DFT results

We ran revPBE0 on LiH₂I (P2₁/m) (-0.75% (001) biaxial strain) and found that its calculated minimum direct energy gap is 6.680 eV.